monoclinic ZrO₂ in P2₁/c, nearest-neighbor Oᵢ–Hf(Zr) pair, charge +1, spin 1/2, about C1 symmetry, nucleus: O with 3 Zr at 2.07 to 2.15 Å and 1 O at 2.23 Å, 2.23 Å from the atom with the most spin / HSE (remark: this charge is never the stable one) / isotropic ¹⁷O hyperfine coupling a: -30.3 MHz / axial ¹⁷O hyperfine coupling b (A∥ = a + 2b): -30.1 MHz / quadrupole coupling eQVzz/h of ¹⁷O: -1.90 MHz / field-gradient asymmetry η: 0.49 / net spin on the atom (in its Voronoi cell): 0.177 electrons / net s spin on the atom (in its PAW sphere): 0.005 electrons
HfO₂ in Pca2₁, nearest-neighbor Oᵢ–Ti(Hf) pair, charge +1, spin 1/2, about C1 symmetry, nucleus: O with 1 Ti at 2.04 Å and 2 Hf at 2.04 to 2.17 Å, 2.43 Å from the atom with the most spin / DD-PBE0 on HSE06 geometries (remark: this charge is never the stable one; the electron may be partly the host's own) / isotropic ¹⁷O hyperfine coupling a: -2.59 MHz / axial ¹⁷O hyperfine coupling b (A∥ = a + 2b): -5.20 MHz / net spin on the atom (in its Voronoi cell): 0.028 electrons